First-principles data

4H-SiC (space group P63mc), F on C's site next to vanadium (V, which isn't a vacancy) on Si's site, 4H polytype, charge -1, Cs symmetry; HSE06 at r2SCAN's lattice; bond length F-Si (at the defect): 1.613 Å
amorphous In-Ga-O with In:Ga = 1:5, In atom (bonded to 6 O; 3.95 Å from the defect) at an O vacancy (charge +2; the missing O was bonded to 3 Ga; nearest metals Ga at 1.6 Å, Ga at 2.0 Å, Ga at 2.1 Å, In at 2.9 Å and Ga at 3.6 Å); HSE06 on r2SCAN geometries (remark: such values missed their lab check, which had only other elements; a learned potential made the glass); quadrupole coupling C_Q of ¹¹⁵In: 217 MHz
GaF3(01-12), fivefold site, reaction Ga* + F* + Htfac(g) → Ga(tfac)* + HF(g) (tfac = trifluoroacetylacetonate) at a top Ga atom (originally bonded to 5 F), 2.01 nm² cell; HSE06-D3(BJ)//r2SCAN+rVV10 (remark: not checked against measurements); reaction energy of the ligand's uptake: -0.96 eV
amorphous Ga-Zn oxide (Ga:Zn = 5:1), O atom (bonded to 3 Ga and 1 Zn at 1.96 to 2.08 Å), defect-free, quenched sample 3; LAK on r2SCAN geometries (remark: such values missed their lab check; a learned potential made the glass); quadrupole coupling C_Q of ¹⁷O: 1.80 MHz